Calculated properties

HSE06 run on Al2 As2 O1 Rb2 (No. 12) finished: onset of strong absorption (10 per μm) = 3.571 eV, reflectance at 589 nm = 17.95 %, refractive index at 589 nm = 2.470, extinction coefficient at 589 nm = 0.000, refractive index at 193 nm = 1.982, extinction coefficient at 193 nm = 1.708
sX-LDA run on cesium indium bismuth hydride CsInBiH (No. 156), -1% biaxial strain in the (0001) plane finished: onset of strong absorption (10 per μm) = 1.738 eV, reflectance at 589 nm = 31.13 %, refractive index at 589 nm = 3.384, extinction coefficient at 589 nm = 0.661, refractive index at 193 nm = 0.749, extinction coefficient at 193 nm = 1.621
r²SCAN run on rubidium scandium fluoride Rb₃ScF₆ (No. 225) finished: onset of strong absorption (10 per μm) = 8.090 eV, reflectance at 589 nm = 3.437 %, refractive index at 589 nm = 1.455, extinction coefficient at 589 nm = 0.000, refractive index at 193 nm = 1.595, extinction coefficient at 193 nm = 0.000
PBEsol run on As2 Cs1 Mg3 P1 Zn1 (No. 25), -1.5% biaxial strain in the (010) plane, other dimensions held finished: onset of strong absorption (10 per μm) = 2.318 eV, reflectance at 589 nm = 33.33 %, refractive index at 589 nm = 3.700, extinction coefficient at 589 nm = 0.327, refractive index at 193 nm = 0.982, extinction coefficient at 193 nm = 1.987
LAK run on lithium calcium silver chloride LiCa₂AgCl₆ (No. 146), at 1 GPa finished: onset of strong absorption (10 per μm) = 5.846 eV, reflectance at 589 nm = 7.839 %, refractive index at 589 nm = 1.778, extinction coefficient at 589 nm = 0.000, refractive index at 193 nm = 2.136, extinction coefficient at 193 nm = 0.334
r²SCAN run on strontium calcium telluride SrCaTe₄ (No. 125) finished: onset of strong absorption (10 per μm) = 1.836 eV, reflectance at 589 nm = 35.41 %, refractive index at 589 nm = 3.333, refractive index at 193 nm = 1.483, extinction coefficient at 193 nm = 1.958
r²SCAN run on molybdenum zirconium titanium oxide MoZrTi₂O₈ (No. 89) finished: onset of strong absorption (10 per μm) = 3.606 eV, reflectance at 589 nm = 20.11 %, refractive index at 589 nm = 2.618, extinction coefficient at 589 nm = 0.139, refractive index at 193 nm = 2.615, extinction coefficient at 193 nm = 1.920
PBEsol run on Ga4 Ge1 O14 Si3 (No. 166) finished: onset of strong absorption (10 per μm) = 3.885 eV, reflectance at 589 nm = 14.41 %, refractive index at 589 nm = 2.224, extinction coefficient at 589 nm = 0.000, refractive index at 193 nm = 2.200, extinction coefficient at 193 nm = 0.485